First-principles data

When Na3CeBiO5 (C2/m, #12) is calculated with DFT-r2SCAN, the energy of formation is -2.17 eV per atom.
When ThCoRuB2 (C2/c) is calculated with DFT-r2SCAN, the net moment is 0.00 μB per atom.